First-principles data

We ran LAK ΔSCF on r2SCAN geometries on a Mo atom (bonded to 1 O at 2.15 Å and 10 Mo at 2.56 to 3.19 Å; 2.2 Å from the defect's centre; in the electrode's outer plane) at an O vacancy (1.7 Å into the monoclinic HfO2(010) from the electrode's outer plane) in a stack of monoclinic-phase HfO₂(010) capacitor with Mo(110) electrodes and 5.6 excess O atoms per nm² (remark: atoms' shifts narrowly missed their lab check; one small model of the interface) and found that its Mo 3d binding energy shift with respect to the same atom without the defect is -0.30 eV.

We ran harmonic transition-state theory on optB88-vdW//rev-vdW-DF2 on the reaction Cu(acac)2* → Cu(CH3C(O)CHC(CH2)O)(acac)* + H* on Al/Cu-terminated η2-CuAl(001) (axes b < c < a) (acac: acetylacetonate) (remark: the same calculation in rev-vdW-DF2 missed its lab check on barriers; it probably has a faster way to split) and found that its log10(kf/s⁻¹) at 200 °C is 5.9, its log10(kf/s⁻¹) at 300 °C is 6.8, its log10(kf/s⁻¹) at 400 °C is 7.5, its log10(k_rev/s⁻¹) at 300 °C, per site at unit coverages is 0.2 and its log10 of the reactive sticking coefficient at 300 °C is 0.0.

We ran RPBE//rev-vdW-DF2 on the reaction HfCp2(NH)* → HfCp2* + NH* on Hf/N-terminated HfN(100) (remark: this method puts whole depositions too far uphill; an adsorbate's ring lies on the surface, and has nearly left its metal) and found that its ΔE of reaction with adsorbates at infinite separation is 1.20 eV.

We ran RPBE//rev-vdW-DF2 on cyclo[C(CH₃)(O)CHCHCHCH]_ad → CH₃C(O)CHCHCHCH_ad on the (111) surface of Pt (remark: not checked against measurements) and found that its ΔE of reaction with adsorbates at infinite separation is -0.45 eV.

We ran r²SCAN on a pair made of Ti replacing Si and F replacing C in 4H-silicon carbide (4H polytype, charge -1, on the C site with 4 Si at 1.89 Å and the Si site with 4 C at 1.89 to 1.90 Å) (remark: such values missed their lab check; the frozen core may make Si's shifts 10 to 20% too large) and found that its initial-state chemical shift of the silicon 2p binding energy, referenced to the perfect lattice, for the atom with the higher value of 2 distinct kinds lying 3.4 Å from the centre of the defect is -0.41 eV.

When the band of the symmetric Ru-C stretch of CH2 bonded to three Ru (one mode per cell) at the reacting site after the step Me* → CH2* + H* (earlier: Me is adsorbed alone) on pristine Ru(0001) (1.0 nm² cell) is calculated with PBEsol (remark: the product may have lower forms), the mean bond distance of the stretching bonds is 2.064 angstrom.

We ran DD-r2SCAN on Cl replacing Te in ZnTe (zinc telluride) (net spin 1 μB at charge 0 and 0 μB at charge -1) (remark: one charge is never the lowest (negative U); such values missed their lab check) and found that its E_abs for electron photoemission to the conduction band from q = -1 (vertical) is 1.75 eV and its classical (Franck-Condon) emission energy for radiative hole capture at charge -1 is 0.74 eV.

When Cl on O's site next to La on Al's site in alpha-Al2O3 [R-3c] (charge 0, spin 1/2, about C1 symmetry, nucleus: La with 8 O at 2.16 to 2.81 Å and 1 Cl at 2.61 Å, part of the defect and with the most spin) is calculated with PBEsol on HSE06 geometries (remark: this charge is never the stable one), the net unpaired spin inside the atomic Voronoi polyhedron is 0.236 electrons.

We ran PBEsol on the band of the Si-O stretch of OH bonded to Hf and Si (one mode per cell) at the reacting site after the step O-HfCl3* + H2O2 → O-HfCl2(OOH)* + HCl (earlier: HfCl4 binds at O-H and loses Cl as HCl) on α-cristobalite SiO2(101) with 4.9 single silanols per nm² (1.6 nm² cell) (remark: not checked against measurements; the product may have lower forms; less sure, as it couples to atoms that were held; rough, from few k-points) and found that its in-plane infrared intensity Ix + Iy per cell is 390 km/mol.

We ran r2SCAN with half a core hole on an O atom (neighbours Ga at 1.81 Å (which has 4 O), Zn at 1.93 Å (4 O), Zn at 1.95 Å (4 O)) in InGaZnO₄ (amorphous, low density, 5.24 g/cm³) (defect-free, quenched sample 5, 1 eV broadening, energy scale calibrated to ZnO's measured peak) (remark: such values missed their lab check; a learned potential made the glass) and found that its E_onset (O K-edge, σ = 0.25 Mb) is 532.19 eV, its centroid energy of the O K-edge absorption spectrum between 528 and 548 eV is 539.24 eV, its O K-edge XANES peak energy (peak 1 of 3) is 533.7 eV, its photon energy of O K-edge absorption peak 2 of 3 is 536.5 eV and its O K-edge photoabsorption peak location (no. 3 of 3) is 538.7 eV.

We ran DD-PBE0 on HSE06 geometries on Os replacing Ga in GaAs (gallium(III) arsenide) (charge 0, spin 1/2, about C3v symmetry, nucleus: Os with 4 As at 2.38 to 2.40 Å, part of the defect and with the most spin) (remark: sensitive to the k-mesh) and found that its net unpaired spin inside the atomic Voronoi polyhedron is 0.468 electrons.

We ran r2SCAN + Landauer transport on the (111) twin boundary in MnP-type NiSi with interstitial boron (0.88 solute atoms per nm²) (remark: this method missed its lab check on pure metals' clean boundaries; may not be converged) and found that its added area-specific resistance vs. the undoped boundary is -0.020 fΩ m², its resistance-area product is 1.53 fΩ m², its R̄ is 48.4 % and its G/A (Landauer) is 0.3161 ×10¹⁵ S/m².

We ran rev-vdW-DF2 on an ordered monolayer of the aminosilane C14H16F17NSi (O-H* + R-SiMe2(NMe2) → O-SiMe2R* + HNMe2, R = 1H,1H,2H,2H-perfluorodecyl) on hydroxylated monoclinic HfO2(-111), with 2.3 terminal OH and 2.3 bridging OH per nm² (2.29 molecules per nm², 1 per cell) (remark: this kind of calculation missed its lab check; such changes were mostly too negative) and found that its vacuum level shift ΔE_vac on coating, excluding band bending is 0.83 eV.

When perovskite BaZrO3 with 2 Ta for Zr and 1 Ba vacancy in 8 formula units (lowest arrangement found, stress-free, space group R-3m) is calculated with r2SCAN+rVV10 (remark: not checked against measurements), the VBM O fraction is 0.99, the fractional contribution of zirconium to the conduction band edge is 0.53, the fractional contribution of tantalum to the conduction band edge is 0.37, the fractional contribution of barium to the conduction band edge is 0.05 and the fractional contribution of oxygen to the conduction band edge is 0.05.

When Mn on W's site beside O on Se's site in free-standing monolayer 2H-WSe2 is calculated with r2SCAN+rVV10 + SOC (remark: such values missed their lab check), the double acceptor level (-1/-2) above Ev is 1.91 eV, the double acceptor level (-1/-2) below Ec is -0.50 eV and the (-1/-2) charge transition level relative to the vacuum level is -3.18 eV.

When the reactant complex of the gas-phase protolysis WO(CH3O)2Cl2 + CH3OH → WO(CH3O)3Cl + HCl (singlet) is calculated with ωB97M-V//ωB97X-D3(BJ) (remark: not checked against measurements), the ΔH(298 K) relative to separated reactants is -58.2 kJ/mol.